PtNi3Si4 [No. 4], +4.5% uniaxial strain parallel to [001] by MACE-MPA-0 (machine-learned potential) => energy relative to the unstrained cell 5.484 meV/atom, uniaxial stress, positive in tension 3.025 GPa
CaCu5-type NdPt5, +1% uniaxial strain parallel to [0001] by SevenNet-l3i5 (machine-learned potential) => energy relative to the unstrained cell 1.399 meV/atom, uniaxial stress, positive in tension 2.374 GPa
MnCoPdNi [Pmm2], -3% biaxial strain in the (001) plane by LDA (remark: doubtful) => energy relative to the unstrained cell 19.39 meV/atom, mean in-plane stress, positive in tension -8.738 GPa
α-quartz-type FePO4 [P3121], -1.5% biaxial strain in the (11-20) plane by PET-OMat-S (machine-learned potential) (remark: not the ground state) => energy relative to the unstrained cell 1.137 meV/atom, mean in-plane stress, positive in tension -0.827 GPa